Compound; Space group; Method; Curie Weiss temperature [K]
V2AuO6; C2/c; DFT (r2SCAN); -142
C24H30Fe4O14; P-1; r²SCAN+rVV10; 165
ordered RbGdTe0.5S1.5; P3m1; r²SCAN+rVV10; -9.6
Rb2CdCrCl6; I4/mmm; r²SCAN+U+rVV10; 63